First-principles data

formula; symmetry; case; functional; result; experiment
ordered CsI0.5Cl2.5; P2_1/m; -; r²SCAN; "D_calc 3.25 g/cm^3; energy relative to competing phases 54 meV/atom; E_coh 2.42 eV per atom"; -
BaTiTa3Nb4O14; Pmc21; gap: HSE06, wavelength: 248, period: 100, width: 30, height: 150; Meep, on r2SCAN with the gap of HSE06; "wire-grid extinction ratio (ER) at λ = 248 nm 17.6 dB; WGP transmittance at 248 nm 56 %"; -
Bi4SiTe7; P-3m1; -; HSE06; calculated minimum direct energy gap 0.92 eV; -
Sn7Te3S10Cl8; P1; -; r2SCAN+rVV10; static εr 9.8; -
Mg3Al3B10O; R3m; -; r²SCAN; average volume per atom 8.9 Å3/atom; -
Cd5Te4S; R3m; (11-23) surface; r²SCAN; E_surf 0.30 J m⁻²; -
Al2TiO5; P-1; -; HSE06; calculated E_gap 5.20 eV; -
ordered Mg0.5Cd0.5Te; P-4m2; -; HSEsol; static εr 8.5; -
TlBaYSi3O9; P-1; temperature: 300; HSE06; "phonon thermal conductivity κph at room temperature in the best heat-conducting direction, calculated with HSE06 1.40 W/mK; mean phonon thermal conductivity κph at room temperature for isotopically pure material (Boltzmann transport, HSE06) 1.22 W/mK; 4ph share of the total scattering rate of heat-carrying phonons at room temperature (HSE06 phonon BTE) 13.0 %; Λ50 at room temperature (phonon BTE, HSE06) 3.7 nm; a-axis lattice thermal conductivity at room temperature (BTE, HSE06) 1.25 W/mK; lattice contribution to the thermal conductivity along b at room temperature (Boltzmann transport, HSE06 hybrid functional) 1.12 W/mK"; -
TiGe2O6; P4_2/mnm; wavelength: 589; HSE06; "real part of the complex refractive index at 589 nm from HSE06 bands 2.11; birefringence at 589 nm from the HSE06 band structure 0.137"; -
HgAs2; Pna2_1; temperature: 300; Boltzmann equation in PET-MAD, on a structure that the potential relaxed and DFT didn't; "orientationally averaged κph at room temperature from the BTE with MLIP force constants 0.82 W/mK; mean phonon thermal conductivity κph at room temperature for isotopically pure material (Boltzmann transport, machine-learned force field) 0.82 W/mK; MLIP-predicted mean relative line width of the phonon modes at room temperature from the Peierls-Boltzmann equation 4.71 %; coherence fraction κC/κL at room temperature (MLIP, BTE) 8.51 %; MLIP-BTE ratio of four-phonon to total scattering for heat-conducting modes at room temperature 13.6 %; Λ at κ_cum/κL = 0.5 (MLP-based phonon BTE, 300 K) 71.2 nm"; -
TlMnIBr2; Pnma; -; HSEsol; "D_calc 5.95 g/cm^3; energy relative to competing phases 16 meV/atom"; -
KNaCaSiS4; I2_12_12_1; -; r²SCAN; highest principal lattice thermal conductivity (LTC) at room temperature from an r2SCAN phonon BTE calculation 1.61 W/mK; -
ScAsTe3; C2/m; (40-1) surface; r2SCAN+rVV10; E_surf 0.30 J m⁻²; -
Nd14Cu2P6S7; P6_3/mmc; -; r²SCAN; formation energy -1.93 eV per atom; -
Zr3RuC; P4/mmm; (113) surface plane; PBEsol; electron work function 3.06 eV; -
Zn2AsSe; P-4m2; -; r²SCAN; "transport spin polarization (negative if minority spins dominate) 0.00 %; smallest unscreened plasma frequency for any polarisation direction 1.60 eV; intraband plasma frequency maximised over crystal directions 4.74 eV; ρλ figure of merit 23.6 10⁻¹⁶ Ω m²; resistivity times electron mean free path along the axis where the product is smallest 16.9 10⁻¹⁶ Ω m²; resistivity scaling figure of merit ρ0 × λ (worst axis) 116.6 10⁻¹⁶ Ω m²"; -
ZrO; C2/m; (010) surface plane; r²SCAN; E_surf 1.32 J m⁻²; -
ordered In0.5Al0.5P; Pmn2_1; -; r2SCAN+rVV10; formation energy -0.53 eV per atom; -
LiPt2Sn3; P6_3/mmc; -; r2SCAN, with independent particles; "k (film, λ = 193 nm) 2.21; film refractive index at 193 nm 1.33; thickness giving an optical density (OD) of 3 at a wavelength of 193 nm 50 nm"; -
Ni3GeO8; R-3m; -; r²SCAN; "D_calc 5.09 g/cm^3; energy relative to competing phases 64 meV/atom; E_coh 4.44 eV per atom"; -
Li2Sn2S3; R-3m; (01-18) surface plane; r2SCAN+rVV10; E_surf 0.39 J m⁻²; -
Sc3As2Se; Immm; -; r²SCAN; formation energy -1.73 eV per atom; -
PoSe3; P-3m1; -; optB86b-vdW; average volume per atom 27.4 Å3/atom; -
YBiO3; R3c; -; r²SCAN; formation energy -2.53 eV per atom; -
Sr6Sn2NH; Fm-3m; -; r²SCAN; "D_calc 4.49 g/cm^3; energy relative to competing phases -52 meV/atom; E_coh 3.26 eV per atom"; -
TiNbSi2Te2; P4mm; spin-orbit: if heavy; Ziman's formula (on r2SCAN's electron-phonon coupling, with PBEsol's spin-orbit correction); phonon-limited TCR at room temperature (r2SCAN, including any SOC correction) 0.382 % per K; -
Pd6PH3; P4mm; -; linear response in PBEsol; electron-phonon coupling parameter λel-ph 0.40; -
TiO2-II; Pbcn; -; r²SCAN; "D_calc 4.33 g/cm^3; energy relative to competing phases 8 meV/atom; E_coh 6.77 eV per atom"; "density = 4.37 g/cm³ (srilankite); TiO2 (phase not stated): cohesive energy = 6.45 eV per atom (heats of formation)"
AgNbMo2Te6; P6_3/mcm; -; r2SCAN+rVV10; formation energy -0.28 eV per atom; -
BeGeN2; I-42d; temperature: 300; r²SCAN; c-axis lattice thermal conductivity at room temperature from the Boltzmann transport equation with r2SCAN 88.35 W/mK; -
ScVC2; P-6m2; -; r²SCAN; formation energy -0.63 eV per atom; -